| compound | system | theory | remark | initial-state ΔBE(O 1s) vs. the O mean in the defect-free film [eV] | initial-state O 1s core-level shift (CLS) from the same atom's binding energy in the pristine structure [eV] |
|---|---|---|---|---|---|
| amorphous ternary oxide containing indium and gallium in a mole ratio of 1 to 2 | O atom (bonded to 3 Ga; 2.50 Å from the defect) at an O vacancy (charge +2; the missing O was bonded to 1 In and 2 Ga; nearest metals Ga at 1.7 Å, Ga at 2.0 Å, In at 2.5 Å, Ga at 3.0 Å and Ga at 3.0 Å) | r2SCAN meta-GGA | not checked against measurements; a learned potential made the glass; without the cell's charged background, about 0.2 eV higher per unit of positive charge; with the core hole its sign may differ | 1.20 | 0.45 |
| amorphous In2O3 (a-In2O3) | O atom (bonded to 4 In; 3.77 Å from the defect) at an O vacancy (charge +2; the missing O was bonded to 3 In; nearest metals In at 2.1 Å, In at 2.2 Å, In at 2.4 Å, In at 2.8 Å and In at 3.3 Å) | r2SCAN meta-GGA | not checked against measurements; a learned potential made the glass; without the cell's charged background, about 0.2 eV higher per unit of positive charge; with the core hole its sign may differ | 0.93 | 0.19 |
| a-InGaZnO (In:Ga:Zn = 3:2:1) | O atom (bonded to 2 In, 1 Ga and 1 Zn; 3.27 Å from the defect) at an O vacancy holding two H (charge +2; as one H on metal and a hydroxyl; the missing O was bonded to 2 In and 2 Ga; nearest metals Ga at 1.7 Å, In at 2.3 Å, In at 2.4 Å, Ga at 2.6 Å and In at 3.5 Å) | r2SCAN meta-GGA | not checked against measurements; a learned potential made the glass; without the cell's charged background, about 0.2 eV higher per unit of positive charge; with the core hole its sign may differ | 0.56 | 0.09 |
| amorphous ternary oxide containing indium and zinc in a mole ratio of 5 to 1 | O atom (bonded to 4 In; 3.17 Å from the defect) at an O vacancy holding two H (charge +2; as one H on metal and a hydroxyl; the missing O was bonded to 3 In; nearest metals In at 2.0 Å, In at 2.1 Å, In at 2.3 Å, Zn at 3.4 Å and In at 3.6 Å) | r2SCAN meta-GGA | not checked against measurements; a learned potential made the glass; without the cell's charged background, about 0.2 eV higher per unit of positive charge; with the core hole its sign may differ | 0.28 | 0.27 |
| amorphous ternary oxide containing indium and gallium in a mole ratio of 1 to 5 | O atom (bonded to 3 Ga; 2.44 Å from the defect) at interstitial H (charge -1; as a hydroxyl; nearest metals Ga at 2.4 Å, Ga at 2.5 Å, In at 2.6 Å, Ga at 3.0 Å and Ga at 3.1 Å) | r2SCAN meta-GGA | not checked against measurements; a learned potential made the glass; metals trap two of the electrons, and in HSE06 such forms are almost never as stable as charge +1; without the cell's charged background, about 0.2 eV higher per unit of positive charge; with the core hole its sign may differ | 0.54 | -0.40 |
| a-InGaZnO (In:Ga:Zn = 1:3:2) | O atom (bonded to 1 In and 2 Ga; 3.92 Å from the defect) (the higher in shift of 2 such) at interstitial H (charge +1; as a hydroxyl; nearest metals Ga at 2.4 Å, Ga at 2.5 Å, Ga at 2.5 Å, Zn at 2.6 Å and In at 3.1 Å) | r2SCAN meta-GGA | not checked against measurements; a learned potential made the glass; without the cell's charged background, about 0.2 eV higher per unit of positive charge; with the core hole its sign may differ | 0.26 | 0.05 |
| amorphous ternary oxide containing gallium and zinc in a mole ratio of 1 to 1 | O atom (bonded to 2 Ga and 1 Zn; 2.48 Å from the defect) at interstitial H (charge -1; as H on metal; nearest metals Ga at 1.5 Å, Zn at 2.1 Å, Ga at 2.7 Å, Zn at 2.9 Å and Ga at 3.1 Å) | r2SCAN meta-GGA | not checked against measurements; a learned potential made the glass; usually not the lowest form at this charge; includes a lasting rearrangement of the glass; without the cell's charged background, about 0.2 eV higher per unit of positive charge; with the core hole its sign may differ | -0.33 | -0.15 |
| amorphous In-Ga-Zn oxide (In:Ga:Zn = 1:4:1) | O atom (bonded to 2 In and 1 Ga; 3.24 Å from the defect) at interstitial H (charge -1; as H on metal; nearest metals Ga at 1.7 Å, Ga at 1.8 Å, Ga at 2.6 Å, Zn at 2.7 Å and In at 3.1 Å) | r2SCAN meta-GGA | not checked against measurements; a learned potential made the glass; usually not the lowest form at this charge; without the cell's charged background, about 0.2 eV higher per unit of positive charge; with the core hole its sign may differ | -0.20 | -0.15 |
| amorphous ternary oxide containing indium and gallium in a mole ratio of 2 to 1 | O atom (bonded to 3 In and 1 Ga; 2.92 Å from the defect) at an O vacancy (charge 0; the missing O was bonded to 1 In and 2 Ga; nearest metals Ga at 1.7 Å, Ga at 2.0 Å, In at 2.4 Å, In at 2.9 Å and Ga at 3.7 Å) | r2SCAN meta-GGA | not checked against measurements; a learned potential made the glass; it may ionize in a larger cell; with the core hole its sign may differ | 0.60 | 0.00 |
| a-InGaZnO (In:Ga:Zn = 3:1:1) | O atom (bonded to 2 In and 1 Ga; 2.75 Å from the defect) at interstitial H (charge +1; as a hydroxyl; nearest metals Ga at 2.4 Å, In at 2.6 Å, In at 2.7 Å, Zn at 2.8 Å and In at 3.0 Å) | r2SCAN meta-GGA | not checked against measurements; a learned potential made the glass; without the cell's charged background, about 0.2 eV higher per unit of positive charge; with the core hole its sign may differ | 0.16 | 0.27 |
| amorphous ternary oxide containing indium and zinc in a mole ratio of 1 to 5 | O atom (bonded to 1 In and 3 Zn; to 2 In and 2 Zn without the defect; 2.61 Å from the defect) at interstitial H (charge -1; as H on metal; nearest metals In at 1.8 Å, Zn at 2.7 Å, In at 2.8 Å, Zn at 2.9 Å and Zn at 2.9 Å) | r2SCAN meta-GGA | not checked against measurements; a learned potential made the glass; usually not the lowest form at this charge; includes a lasting rearrangement of the glass; without the cell's charged background, about 0.2 eV higher per unit of positive charge; with the core hole its sign may differ | 0.07 | -0.01 |
| a-InGaZnO (In:Ga:Zn = 2:3:1) | O atom (bonded to 2 In and 1 Ga; 3.78 Å from the defect) at interstitial H (charge +1; as a hydroxyl; nearest metals Ga at 2.4 Å, Ga at 2.5 Å, In at 2.7 Å, Ga at 2.9 Å and Ga at 3.0 Å) | r2SCAN meta-GGA | not checked against measurements; a learned potential made the glass; without the cell's charged background, about 0.2 eV higher per unit of positive charge; with the core hole its sign may differ | 0.19 | 0.04 |
| amorphous ternary oxide containing gallium and zinc in a mole ratio of 1 to 2 | O atom (bonded to 1 Ga and 3 Zn; 3.61 Å from the defect) at interstitial H (charge +1; as a hydroxyl; nearest metals Zn at 2.3 Å, Zn at 2.4 Å, Ga at 2.5 Å, Zn at 2.5 Å and Zn at 2.5 Å) | r2SCAN meta-GGA | not checked against measurements; a learned potential made the glass; without the cell's charged background, about 0.2 eV higher per unit of positive charge; with the core hole its sign may differ | 0.53 | 0.20 |
| amorphous ternary oxide containing gallium and zinc in a mole ratio of 2 to 1 | O atom (bonded to 2 Ga and 1 Zn; 3.69 Å from the defect) at interstitial H (charge -1; as H on metal; nearest metals Ga at 1.6 Å, Zn at 1.8 Å, Zn at 3.0 Å, Ga at 3.4 Å and Ga at 3.4 Å) | r2SCAN meta-GGA | not checked against measurements; a learned potential made the glass; usually not the lowest form at this charge; without the cell's charged background, about 0.2 eV higher per unit of positive charge; with the core hole its sign may differ | 0.09 | -0.01 |
| amorphous Ga2O3 (a-Ga2O3) | O atom (bonded to 3 Ga; 2.42 Å from the defect) at an O vacancy (charge +2; the missing O was bonded to 3 Ga; nearest metals Ga at 2.1 Å, Ga at 2.1 Å, Ga at 2.2 Å, Ga at 3.1 Å and Ga at 3.1 Å) | r2SCAN meta-GGA | not checked against measurements; a learned potential made the glass; without the cell's charged background, about 0.2 eV higher per unit of positive charge; with the core hole its sign may differ | 0.05 | 0.51 |
| a-InGaZnO (In:Ga:Zn = 5:1:6) | O atom (bonded to 2 In and 2 Zn; 3.07 Å from the defect) at an O vacancy with one H 2.5 Å away (charge -1; as H on metal; the missing O was bonded to 2 In and 2 Zn; the metals nearest to the vacant site are In at 1.6 Å, In at 1.9 Å, In at 2.5 Å, Zn at 2.5 Å and Zn at 2.8 Å) | r2SCAN meta-GGA | not checked against measurements; a learned potential made the glass; it may ionize in a larger cell; metals trap two of the electrons, and in HSE06 such forms are almost never as stable as charge +1; includes a lasting rearrangement of the glass; without the cell's charged background, about 0.2 eV higher per unit of positive charge; with the core hole its sign may differ | 0.18 | 0.11 |